Relaxed structures from a DFT study of Ti at the coincidence interface of Ir(111) with TiN(001)

They can include metastable forms and reference structures, such as a clean host or a free molecule. Learned potentials proposed many of the starting structures, and made any amorphous part.

A slab (Ir96N44Ti45), relaxed in r2SCAN with the first 38 atoms held:
185
Lattice="-2.7187 9.4178 0 -10.8748 0 0 0 0 32.82" pbc="T T F"
N -5.937 3.401 12.62
N -4.242 0.839 12.66
N -7.629 5.966 12.664
N -11.836 6.86 12.755
N -9.361 8.602 12.848
N -13.565 9.404 12.761
Ti -6.284 1.342 12.916
N -8.371 1.734 12.872
Ti -3.92 2.897 12.92
Ti -7.946 3.894 12.921
N -10.057 4.355 12.94
N -3.48 5.051 12.913
Ti -5.589 5.459 12.915
N -5.197 7.61 12.901
Ti -2.211 0.412 13.002
Ti -10.405 1.964 12.961
N -1.811 2.458 12.957
Ti -12.258 4.905 12.988
Ti -9.641 6.406 12.987
Ti -3.129 7.415 12.988
Ti -7.311 8.134 12.992
Ti -11.398 8.884 12.959
Ir -7.953 2.192 15.015
Ir -2.466 2.212 15.036
Ir -3.888 4.589 14.987
Ir -5.247 6.966 15.037
Ir -9.377 4.56 15.053
Ir -9.305 9.245 15.056
Ir -5.199 2.216 15.267
Ir -6.604 4.586 15.267
Ir -10.712 6.916 15.329
Ir -7.972 6.931 15.275
Ir -6.56 9.273 15.293
Ir -3.856 9.263 15.343
Ir -10.679 2.202 15.418
Ir -12.03 4.558 15.425
Ir -2.5 6.92 15.391
Ir -12.048 9.262 15.391
Ti -6.343 1.228 4.747
N -2.074 0.402 6.516
N -6.297 1.269 6.542
N -10.517 2.145 6.539
N -3.782 3.003 6.527
N -8.054 3.867 6.528
N -5.545 5.554 6.498
N -9.764 6.396 6.514
N -3.077 7.254 6.541
N -7.263 8.084 6.521
N -11.517 8.955 6.536
Ti -4.052 0.799 6.599
Ti -8.537 1.76 6.634
Ti -5.915 3.548 6.595
N -12.227 4.696 6.559
Ti -9.389 8.403 6.622
Ti -1.692 2.604 6.712
Ti -10.133 4.312 6.716
Ti -3.415 5.119 6.708
Ti -7.659 5.971 6.665
Ti -11.886 6.83 6.696
Ti -5.18 7.637 6.692
Ti -2.736 9.359 6.688
N -4.189 0.836 8.603
Ti -6.295 1.268 8.602
Ti -3.837 2.95 8.638
N -5.926 3.411 8.586
N -7.652 5.978 8.617
Ti -7.284 8.148 8.642
N -9.38 8.544 8.64
Ti -2.096 0.421 8.669
N -8.403 1.701 8.651
Ti -10.504 2.117 8.706
N -1.72 2.557 8.706
Ti -8.022 3.812 8.653
N -10.131 4.272 8.699
Ti -1.357 4.683 8.724
N -3.444 5.12 8.689
Ti -5.537 5.536 8.661
Ti -9.761 6.425 8.678
N -11.86 6.837 8.655
Ti -3.079 7.273 8.699
N -5.181 7.688 8.668
Ti -11.461 9.001 8.656
N -13.587 9.399 8.651
Ti -4.188 0.827 10.708
Ti -8.39 1.708 10.732
Ti -5.921 3.412 10.675
Ti -7.656 5.994 10.713
Ti -11.841 6.851 10.746
Ti -9.365 8.561 10.721
Ti -2.728 9.394 10.75
N -2.1 0.4 10.812
N -6.307 1.267 10.751
N -10.5 2.133 10.844
Ti -1.728 2.546 10.84
N -3.815 2.978 10.774
N -8.037 3.84 10.771
Ti -10.121 4.281 10.809
Ti -3.45 5.11 10.778
N -5.543 5.546 10.771
N -9.745 6.422 10.802
N -3.092 7.261 10.825
Ti -5.196 7.665 10.75
N -7.281 8.113 10.781
N -11.47 8.982 10.794
N -12.222 4.69 10.863
Ir -6.645 1.391 17.389
Ir -8.014 3.749 17.401
Ir -5.255 3.78 17.438
Ir -3.897 1.443 17.46
Ir -1.194 1.411 17.539
Ir -2.563 3.76 17.489
Ir -9.366 6.104 17.483
Ir -6.614 6.12 17.452
Ir -3.927 6.13 17.463
Ir -10.704 8.485 17.534
Ir -7.993 8.465 17.47
Ir -5.26 8.494 17.497
Ir -9.338 1.423 17.554
Ir -10.691 3.767 17.575
Ir -12.055 6.107 17.588
Ir -2.541 8.459 17.58
Ir -10.7 0.63 19.729
Ir -7.97 0.632 19.715
Ir -5.268 0.632 19.658
Ir -2.562 0.631 19.71
Ir -9.325 2.985 19.737
Ir -6.625 2.979 19.653
Ir -3.921 2.985 19.694
Ir -1.198 2.981 19.717
Ir -10.686 5.337 19.749
Ir -7.977 5.331 19.666
Ir -5.274 5.334 19.681
Ir -2.568 5.332 19.715
Ir -12.051 7.69 19.743
Ir -9.332 7.692 19.702
Ir -6.627 7.694 19.676
Ir -3.926 7.686 19.715
Ir -10.703 2.205 21.94
Ir -7.975 2.201 21.933
Ir -5.27 2.202 21.923
Ir -2.552 2.199 21.925
Ir -6.622 4.549 21.927
Ir -12.065 4.556 21.942
Ir -9.334 4.554 21.94
Ir -3.913 4.553 21.926
Ir -10.696 6.909 21.948
Ir -7.981 6.901 21.931
Ir -5.273 6.906 21.921
Ir -2.546 6.904 21.937
Ir -12.059 9.268 21.941
Ir -9.335 9.261 21.927
Ir -6.63 9.264 21.922
Ir -3.907 9.259 21.93
Ir -9.341 1.414 24.144
Ir -6.622 1.411 24.139
Ir -3.912 1.411 24.134
Ir -1.192 1.413 24.134
Ir -10.703 3.768 24.143
Ir -7.98 3.766 24.147
Ir -5.269 3.764 24.143
Ir -2.553 3.767 24.14
Ir -12.064 6.123 24.146
Ir -9.339 6.12 24.149
Ir -6.625 6.117 24.136
Ir -3.913 6.121 24.139
Ir -10.699 8.478 24.145
Ir -7.984 8.474 24.136
Ir -5.272 8.474 24.134
Ir -2.549 8.477 24.135
Ir -10.707 0.628 26.307
Ir -7.984 0.628 26.315
Ir -5.268 0.621 26.312
Ir -2.55 0.628 26.306
Ir -9.345 2.982 26.315
Ir -6.626 2.977 26.317
Ir -3.911 2.978 26.31
Ir -1.192 2.981 26.308
Ir -10.706 5.336 26.312
Ir -7.985 5.334 26.317
Ir -5.268 5.332 26.311
Ir -2.55 5.338 26.311
Ir -12.067 7.692 26.309
Ir -9.342 7.691 26.316
Ir -6.627 7.685 26.309
Ir -3.911 7.693 26.306

A slab (Ir96N44Ti45), relaxed in r2SCAN with the first 38 atoms held:
185
Lattice="-2.7187 9.4178 0 -10.8748 0 0 0 0 32.82" pbc="T T F"
N -5.937 3.401 12.62
N -4.242 0.839 12.66
N -7.629 5.966 12.664
N -11.836 6.86 12.755
N -9.361 8.602 12.848
N -13.565 9.404 12.761
Ti -6.284 1.342 12.916
N -8.371 1.734 12.872
Ti -3.92 2.897 12.92
Ti -7.946 3.894 12.921
N -10.057 4.355 12.94
N -3.48 5.051 12.913
Ti -5.589 5.459 12.915
N -5.197 7.61 12.901
Ti -2.211 0.412 13.002
Ti -10.405 1.964 12.961
N -1.811 2.458 12.957
Ti -12.258 4.905 12.988
Ti -9.641 6.406 12.987
Ti -3.129 7.415 12.988
Ti -7.311 8.134 12.992
Ti -11.398 8.884 12.959
Ir -7.953 2.192 15.015
Ir -2.466 2.212 15.036
Ir -3.888 4.589 14.987
Ir -5.247 6.966 15.037
Ir -9.377 4.56 15.053
Ir -9.305 9.245 15.056
Ir -5.199 2.216 15.267
Ir -6.604 4.586 15.267
Ir -10.712 6.916 15.329
Ir -7.972 6.931 15.275
Ir -6.56 9.273 15.293
Ir -3.856 9.263 15.343
Ir -10.679 2.202 15.418
Ir -12.03 4.558 15.425
Ir -2.5 6.92 15.391
Ir -12.048 9.262 15.391
Ti -8.539 7.267 5.016
N -9.696 6.463 6.375
N -7.351 8.058 6.354
N -2.1 0.414 6.51
N -6.318 1.324 6.51
N -3.8 2.964 6.518
N -8.016 3.787 6.525
N -12.211 4.693 6.537
N -5.488 5.492 6.521
N -3.077 7.259 6.522
N -11.55 9.038 6.541
Ti -4.149 0.904 6.635
N -10.515 2.149 6.552
Ti -7.494 5.732 6.64
Ti -10.877 0.037 6.7
Ti -8.443 1.767 6.714
Ti -1.719 2.557 6.723
Ti -5.882 3.345 6.668
Ti -10.168 4.206 6.692
Ti -3.435 5.072 6.71
Ti -11.937 6.837 6.663
Ti -5.093 7.676 6.659
Ti -9.552 8.797 6.663
N -4.197 0.834 8.601
N -5.911 3.404 8.615
N -7.639 5.967 8.623
Ti -9.742 6.418 8.587
N -11.855 6.843 8.629
N -5.184 7.684 8.645
Ti -7.29 8.108 8.562
Ti -2.118 0.373 8.667
Ti -6.296 1.266 8.671
N -8.412 1.705 8.683
Ti -10.511 2.15 8.728
N -1.72 2.551 8.712
Ti -3.805 2.958 8.676
Ti -8.04 3.849 8.683
N -10.128 4.275 8.685
Ti -12.202 4.723 8.708
N -3.435 5.112 8.691
Ti -5.53 5.567 8.67
Ti -3.085 7.264 8.681
N -9.397 8.557 8.655
Ti -11.502 8.963 8.696
N -2.725 9.414 8.659
Ti -4.187 0.81 10.703
Ti -8.393 1.71 10.744
Ti -5.915 3.411 10.683
Ti -7.67 6.018 10.709
Ti -11.839 6.848 10.738
Ti -5.192 7.666 10.738
Ti -9.364 8.551 10.72
N -2.101 0.4 10.813
N -6.308 1.266 10.765
Ti -1.732 2.545 10.846
N -3.812 2.977 10.786
N -8.037 3.839 10.779
Ti -10.127 4.288 10.802
Ti -3.442 5.108 10.782
N -5.538 5.546 10.773
N -9.744 6.425 10.773
N -3.092 7.261 10.818
N -7.286 8.113 10.754
N -11.473 8.983 10.804
Ti -2.732 9.397 10.753
N -10.505 2.134 10.855
N -12.222 4.69 10.858
Ir -6.649 1.39 17.389
Ir -8.019 3.747 17.4
Ir -5.259 3.778 17.439
Ir -3.902 1.442 17.461
Ir -1.199 1.409 17.538
Ir -2.568 3.759 17.488
Ir -9.37 6.102 17.484
Ir -6.618 6.118 17.452
Ir -3.93 6.128 17.462
Ir -10.709 8.483 17.535
Ir -7.997 8.464 17.47
Ir -5.264 8.492 17.496
Ir -9.343 1.421 17.556
Ir -10.696 3.765 17.576
Ir -12.059 6.106 17.589
Ir -2.545 8.458 17.58
Ir -10.707 0.627 19.729
Ir -7.976 0.63 19.715
Ir -5.274 0.63 19.658
Ir -2.568 0.629 19.71
Ir -9.331 2.983 19.738
Ir -6.631 2.977 19.653
Ir -3.928 2.983 19.695
Ir -1.205 2.979 19.717
Ir -7.984 5.329 19.666
Ir -5.28 5.331 19.681
Ir -2.574 5.33 19.715
Ir -12.057 7.688 19.744
Ir -9.339 7.689 19.702
Ir -6.633 7.691 19.676
Ir -3.932 7.684 19.715
Ir -10.693 5.334 19.75
Ir -10.712 2.202 21.941
Ir -7.984 2.198 21.934
Ir -5.279 2.199 21.923
Ir -2.561 2.196 21.925
Ir -6.631 4.545 21.927
Ir -3.922 4.55 21.927
Ir -12.074 4.553 21.942
Ir -9.343 4.551 21.941
Ir -10.705 6.906 21.949
Ir -7.99 6.898 21.932
Ir -5.282 6.903 21.921
Ir -2.555 6.9 21.937
Ir -12.068 9.264 21.941
Ir -9.344 9.258 21.928
Ir -6.639 9.261 21.922
Ir -3.916 9.256 21.931
Ir -9.352 1.41 24.144
Ir -6.633 1.407 24.14
Ir -3.922 1.408 24.134
Ir -1.202 1.41 24.134
Ir -10.713 3.764 24.144
Ir -7.99 3.762 24.148
Ir -5.279 3.76 24.143
Ir -2.563 3.763 24.14
Ir -12.075 6.119 24.147
Ir -9.349 6.117 24.15
Ir -6.636 6.114 24.136
Ir -3.923 6.117 24.139
Ir -10.709 8.475 24.146
Ir -7.994 8.47 24.136
Ir -5.283 8.471 24.134
Ir -2.56 8.473 24.136
Ir -10.719 0.624 26.308
Ir -7.995 0.624 26.316
Ir -5.279 0.617 26.313
Ir -2.561 0.624 26.306
Ir -9.356 2.978 26.316
Ir -6.637 2.973 26.318
Ir -3.922 2.974 26.31
Ir -1.203 2.977 26.309
Ir -10.717 5.332 26.313
Ir -7.996 5.33 26.317
Ir -5.279 5.328 26.311
Ir -2.561 5.334 26.311
Ir -12.078 7.688 26.31
Ir -9.353 7.687 26.316
Ir -6.638 7.681 26.31
Ir -3.922 7.689 26.306
